Simulation summary

| compound | space group | system | method | remark | result |
|---|---|---|---|---|---|
| Cl2 P2 Ta1 Y1 | P-6m2, #187 | same cell size and shape as ScTaP2Cl2 | r²SCAN+D3(BJ) | - | density of states within about 0.2 eV of the Fermi level 0.627 states/eV per atom |
| Au-Cd compound AuCd | P-6m2, #187 | - | GGA-PBE | - | density of states within about 0.2 eV of the Fermi level 0.322 states/eV per atom; shear modulus (Hill average) 16.87 GPa; Young's modulus (Hill average) 47.29 GPa; elastic constant C11 81.85 GPa; elastic constant C12 67.10 GPa; elastic constant C13 88.41 GPa |
| Mg2SSe | P4/mmm | +1.5% uniaxial strain along [110], other dimensions held | GGA-PBE | - | hole mass (harmonic mean over directions) 0.396 m_e; energy relative to the unstrained cell 1.754 meV/atom; uniaxial stress, positive in tension 1.800 GPa |
| HgZn3S4 | P3m1 | +1% biaxial strain in the (10-10) plane | MACE-MPA-0 (machine-learned potential) | - | volume 22 Å³ per atom |
| Ge1 O4 Ti1 | Cmmm, #65 | - | GW (G₀W₀@PBE) | - | calculated smallest direct gap 2.883 eV |
| Mn-Ga-Sn compound Mn6GaSn | P-6m2, #187 | -1.6% uniaxial deformation along [0001] | MACE-MPA-0 (machine-learned potential) | - | energy relative to the unstrained cell 1.523 meV/atom; uniaxial stress, positive in tension -2.084 GPa |
| ordered GeS0.5Te0.5 | Cm, #8 | -3% (100) biaxial strain, out-of-plane dimension fixed | GW (G₀W₀@PBE) | doubtful: the gap is so narrow that the bands may be crossed or inverted | calculated band gap 0.1 eV |
| Cd2 O1 S1 | P4/mmm, #123 | biaxially strained by +1% in the (110) plane | GGA-PBEsol | - | density of states within about 0.2 eV of the Fermi level 0.015 states/eV per atom; energy relative to the unstrained cell 1.735 meV/atom; mean in-plane stress, positive in tension 1.658 GPa |
| ordered Ba0.5Sr0.5Hf0.5Zr0.5O3 | P4_2/mmc, #131 | - | GGA-PBEsol | - | volume 14 Å³ per atom |
| rhombohedral BiAlO3 | R3c | -1.2% uniaxial strain along [0001] | PW91 | - | calculated band gap 2.9 eV |
| PdPt2Se3 | Cmc21 | - | PET-MAD-S 1.6 (machine-learned potential) | - | formation energy -0.2 eV per atom |
| O1 Pt1 Te1 | P3m1, #156 | - | GGA-PBE | doubtful | density of states within about 0.2 eV of the Fermi level 0.111 states/eV per atom |